a single Ru adatom on Ta(110) with Cu in a quarter of its top layer
functional: RPBE
remark: not checked against measurements; the added element's arrangement is assumed
surface exchange barrier: 0.827 eV